## Ba₂SbTaO₆ in C2/m
MS2 results
remark: doubtful: it includes the strain energy of another functional's geometry
formation enthalpy: -2.67 eV/atom

## RuPtRhAl in F-43m, in the unit cell of RuPtNiAl
HSEsol results
mean Fermi velocity ⟨vF⟩: 2.932 10⁵ m/s

## ScRhPtSn in I-4m2, +3% isotropic strain within the (110) plane
DFT-r2SCAN results
strain along the (110) plane normal: -1.629 %

## Hf₆CrSn₂ in P-62m
DFT-r2SCAN results
spectral reflectance at 589 nm: 48.27 %
refractive index at 589 nm: 3.285
refractive index at 193 nm: 1.606
extinction coefficient at 193 nm: 2.040

## Al₅Te₆ in C2/m, in the unit cell of In₅Te₆
HSE12s results
electronic density of states near the Fermi level (within about 0.4 eV): 0.252 states/eV per atom

## InAlO3 in R3c, -1.5% biaxial strain in the (0001) plane, other dimensions held
rev-vdW-DF2 results
electron effective mass m*: 0.31 m_e

## NaSrHgBi in F-43m, -1.5% biaxial strain in the (001) plane
HSE03 results
electron effective mass m*: 0.18 m_e

## EuCu₄P₃ in P4/mmm
SevenNet-0 (machine-learned potential) results
formation enthalpy: -0.47 eV/atom

## Ta₅Ir₄Pd in P4/mmm
DFT-r2SCAN results
electronic density of states near the Fermi level (within about 0.2 eV): 0.696 states/eV per atom

## NiPtCuAl₅ in P4mm
DFT-r2SCAN results
volume: 13.8 Å3/atom

## GaB₄As₃PSb in P1, -2% isotropic strain within the (100) plane
SevenNet-l3i5+D3(BJ) (machine-learned potential) results
volume: 14.8 Å3/atom

## LaPdZn in Pnma, under uniaxial strain of +2% in the [001] direction
HSE12s results
volume: 22.2 Å3/atom

## TiAg₃ in I4/mmm
TM results
magnetic moment: 0.18 Bohr magnetons per atom

## CaTi₂O₄ in Cmcm, under +3% shear between [100] and [001]
GFN1-xTB (tight binding) results
electronic density of states near the Fermi level (within about 0.4 eV): 0.830 states/eV per atom
strain energy per atom: 0.839 meV atom⁻¹
stress in shear: 1.614 GPa

## CdHg₂Zn₂S₅ in R3m
r2SCAN-L results
remark: doubtful: it includes the strain energy of another functional's geometry
formation enthalpy: -0.56 eV/atom

## ZnRhSi₂ in P4/nmm, under uniaxial strain of +3% in the [010] direction
DFT-r2SCAN results
electronic density of states near the Fermi level (within about 0.2 eV): 0.283 states/eV per atom
strain energy per atom: 4.420 meV atom⁻¹
stress along the uniaxial loading direction (positive for tension): 2.924 GPa